DFT results

Na3(SeO3)F (R3m) by r2SCAN → calculated band gap 5.2 eV
BaPb3Cl8 (I4/mmm) by HSE06 → calculated band gap 4.3 eV